Computed values

r2SCAN predicts that SrLaInO4 (space group I4mm, No. 107) has a lowest ω_opt(Γ) (< 0 if imaginary) of -84.22 cm^-1, a direction-averaged optical dielectric constant of 4.147, a directionally averaged long-wavelength refractive index of 2.036 and a birefringence (n_e − n_o) of 0.069. CHGNet 0.3.0 (machine-learned potential) gives Ba3Fe2O5 (space group Immm, No. 71) a lowest ω_opt(Γ) (< 0 if imaginary) of -30.02 cm^-1. r2SCAN predicts that BaSrMnO4 (space group I4mm, No. 107) has a calculated bandgap energy of 0.92 eV. HSE06 predicts that α-AgGaO2 (space group R-3m, No. 166) ((0001) plane strained biaxially by +1.5%) has an electron effective mass of 0.35 m_0.